First-principles data

At the DFT-PBE level, trigonal Cd2MgSeTe2 (P3m1, No. 156) (+2% (0001) biaxial strain) shows a (0001) out-of-plane strain of -1.541 %.

At the DFT (LDA) level, hexagonal MgSe2Zn (P63mc, No. 186) (+3.6% (0001) biaxial strain) shows a (0001) out-of-plane strain of -2.831 %.

At the DFT-PBEsol level, rhombohedral Li16NbOP8Ta (R3, No. 146) (+0.5% (0001) biaxial strain) shows a (0001) out-of-plane strain of -0.320 %.

According to DFT-r2SCAN, rhombohedral Br7Ga4 (R-3m, No. 166) (-0.75% (0001) biaxial strain) has a (0001) out-of-plane strain of 0.220 %.